amorphous WO3 surface (4.1 OH nm⁻²) representing the native oxide on W compared with the amorphous HfO2 surface (6.7 OH nm⁻²), initial uptake of MoO2Cl2 after the inhibitor acetylacetone (enol) (100 Pa; a layer with a one-molecule gap in each cell wherever it stays), precursor partial pressure 10 Pa by transition-state theory on r2SCAN+rVV10 (no better than guessing on published processes) (remark: this method missed its lab check on sticking probabilities; first steps on ideal surfaces, not a film's selectivity; one patch of a glass that a learned potential made; the limits are for a further step that takes 1 s or no time; this approach missed its lab check on selectivity; uptake on HfO2 is rough; uptake on oxidised W is rough) -> lower-bound log₁₀ uptake-rate ratio, oxidised W/HfO2, at 250 °C -2.3, lower-bound log₁₀ uptake-rate ratio, oxidised W/HfO2, at 400 °C -2.7, upper bound of the log10 uptake-rate ratio of oxidised W to HfO2 at 250 °C -0.5, upper bound of the log10 uptake-rate ratio of oxidised W to HfO2 at 400 °C -1.3